Calculated properties

According to r²SCAN, a Zn atom (bonded to 4 O; 3.46 Å from the defect) at an O vacancy (charge 0; the missing O was bonded to 1 Ga and 3 Zn; nearest metals Ga at 1.4 Å, Zn at 1.7 Å, Zn at 1.8 Å, Zn at 2.5 Å and Zn at 3.5 Å) in In-Ga-Zn oxide (amorphous, 1:3:6 metal atomic ratio) (remark: not checked against measurements; a learned potential made the glass; with the core hole its sign may differ) has an initial-state Zn 1s binding-energy shift (relative to its element's mean in the defect-free film) of -0.21 eV and an initial-state Zn 1s binding-energy shift (relative to the same atom without the defect) of 0.02 eV.